## Ti0.7B0.3 amorphous alloy
r2SCAN results
remark: a learned potential made the glass
density ρ: 4.477 g/cm³
mean coordination number ⟨r⟩: 11.5
avg. bond length: 2.664 angstrom
energy of formation: -0.277 eV atom⁻¹

## a-Ge27Se58Sn15
r2SCAN with HSE06's shift results
remark: a learned potential made the glass; this method failed a lab check: Tauc gap, between like materials
calculated Tauc band gap: 1.26 eV

## a-La0.45Si0.35Al0.2O1.675
r2SCAN results
remark: a learned potential made the glass
static k value: 14.7

## a-Hf0.61Zr0.24Si0.15O2
r2SCAN results
remark: a learned potential made the glass
static k value: 17.9